DFT-r2SCAN gives an O atom (bonded to 1 Ga and 2 Zn; 3.57 Å from the defect) at an O vacancy (charge 0; the missing O was bonded to 2 In and 1 Zn; nearest metals Zn at 1.7 Å, In at 1.9 Å, In at 2.4 Å, Zn at 2.9 Å and Zn at 3.1 Å) in amorphous InGaZnO4 (cooled at 270 K/ps) (remark: such values missed their lab check; a learned potential made the glass) a quadrupole coupling C_Q of ¹⁷O of 5.19 MHz and a field-gradient asymmetry η of 0.49.